{"compound": "ordered In0.75Ga0.25Te0.5S0.5", "space_group": "P3m1", "method": "LDA", "remark": "doubtful: the gap is so narrow that the bands may be inverted", "average electron effective mass [m₀]": 0.30}
{"compound": "tungsten disulfide", "space_group": "P63/mmc", "method": "LDA", "average electron effective mass [m₀]": 0.47}
{"compound": "ZrSnS2Se2", "space_group": "P3m1", "method": "LDA", "average electron effective mass [m₀]": 0.47}
{"compound": "ordered Hf0.5Zr0.5Sn0.5Si0.5O4", "space_group": "Pmm2", "system": "2 + 2 superlattice", "method": "r2SCAN", "average electron effective mass [m₀]": 0.66}
{"compound": "Sn2Ge2SSe3", "space_group": "Pm", "system": "2 + 2 superlattice", "method": "TASK", "remark": "doubtful", "average electron effective mass [m₀]": 0.35}
{"compound": "HfGeSi2O8", "space_group": "Pmm2", "system": "2 + 2 superlattice", "method": "PBE", "average electron effective mass [m₀]": 0.40}
{"compound": "ordered AlSb0.5As0.5", "space_group": "P-4m2", "system": "1 + 1 superlattice", "method": "PBE+D3(BJ)", "average electron effective mass [m₀]": 0.14}
{"compound": "CuAu-ordered GaP0.5As0.5", "method": "PBEsol", "average electron effective mass [m₀]": 0.07}
{"compound": "B2PSb", "space_group": "R3m", "method": "LDA", "average electron effective mass [m₀]": 0.31}
{"compound": "ZrSnSSe3", "space_group": "P3m1", "system": "2 + 2 superlattice", "method": "PBE+D3(BJ)", "remark": "doubtful: the gap is so narrow that the bands may be inverted", "average electron effective mass [m₀]": 0.45}
{"compound": "ordered Sc0.5Al0.25In0.25N", "space_group": "I-4m2", "system": "1 + 1 superlattice", "method": "PBE", "average electron effective mass [m₀]": 0.47}
{"compound": "ordered Ge0.5Sn0.25Si0.25O2", "space_group": "P1", "system": "1 + 1 superlattice", "method": "RPBE", "average electron effective mass [m₀]": 0.59}
{"compound": "ReO3-type tungsten trioxide", "method": "PBE", "remark": "doubtful", "average electron effective mass [m₀]": 0.24, "lab value": "WO3 (P21/c): electron mass = 0.9 m_e (298 K, approximate value)"}
{"compound": "ordered SnSe0.5S0.5", "space_group": "Pmc21", "method": "r2SCAN", "average electron effective mass [m₀]": 0.21}
{"compound": "ScYInGaN4", "space_group": "R-3m", "system": "2 + 2 superlattice", "method": "PBEsol", "average electron effective mass [m₀]": 0.40}
{"compound": "ScTaO4", "space_group": "Cmmm", "method": "PBE", "remark": "doubtful", "average electron effective mass [m₀]": 0.87}
{"compound": "Zn3Cd3S2Se2Te2", "space_group": "Pc", "system": "2 + 2 superlattice", "method": "vdW-DF-cx", "average electron effective mass [m₀]": 0.09}
{"compound": "BaSrZrSnO6", "space_group": "Pmm2", "system": "2 + 2 superlattice", "method": "PBE", "average electron effective mass [m₀]": 0.39}
{"compound": "CuTaO3", "space_group": "R-3c", "method": "PBEsol", "average electron effective mass [m₀]": 0.57}
{"compound": "ordered LiTa0.5Nb0.5O3", "space_group": "R3", "method": "PBE", "remark": "doubtful", "average electron effective mass [m₀]": 1.43}
{"compound": "ordered Sn0.25Si0.5Ge0.25O2", "space_group": "P-4m2", "system": "1 + 1 superlattice", "method": "PBEsol", "average electron effective mass [m₀]": 0.54}
{"compound": "Mg3Zn3S2Se4", "space_group": "P-4m2", "system": "1 + 1 superlattice", "method": "r2SCAN", "average electron effective mass [m₀]": 0.19}
{"compound": "magnesium tin bromide MgSn2Br6", "space_group": "P-31m", "method": "PBEsol+D3(BJ)", "average electron effective mass [m₀]": 0.33}
{"compound": "ordered W0.5Mo0.5STe", "space_group": "P3m1", "method": "r²SCAN+rVV10", "average electron effective mass [m₀]": 0.55}